- SnZn6O7 [Imm2, No. 44]: LDA (remark: doubtful) density of electronic states g(E) within roughly 0.4 eV on either side of the Fermi level 0.035 states/eV per atom